DFT results

We ran DFT-PBEsol on Ti5Co4Cu intermetallic (space group P4/mmm) and found that its density of states within about 0.2 eV of the Fermi level is 1.147 states/eV per atom, its spin polarisation near the Fermi level is 13.49 % and its largest spin moment on one atom is 0.725 μB.

When the (110) surface of AgTeF6 (space group Fm-3m) (9.1 Å film) is calculated with DFT (r2SCAN), the density of states within about 0.2 eV of the Fermi level is 0.195 states/eV per atom.

When Ba2Pt2Al intermetallic (space group R-3m) is calculated with hybrid DFT (HSE06), the density of states within about 0.2 eV of the Fermi level is 0.587 states/eV per atom.

When the (110) face of Sc3Ru2Cu intermetallic (space group P4/mmm) (6.8 Å thick layer) is calculated with vdW-DF-C09 (remark: doubtful), the density of states within about 0.2 eV of the Fermi level is 0.914 states/eV per atom.